First-principles data

* amorphous InGaZnO4, O atom (bonded to 1 In, 1 Ga and 2 Zn; 2.68 Å from the defect) at interstitial H (charge -1; as H on metal; nearest metals Ga at 1.7 Å, Zn at 1.7 Å, Zn at 2.8 Å, Ga at 3.1 Å and Zn at 3.2 Å): DFT (r2SCAN) (remark: not checked against measurements; a learned potential made the glass; usually not the lowest form at this charge; without the cell's charged background, about 0.2 eV higher per unit of positive charge; with the core hole its sign may differ) initial-state O 1s core-level shift (CLS) from the mean O binding energy in the defect-free film -0.20 eV, defect-induced initial-state shift in the O 1s binding energy of the same atom -0.14 eV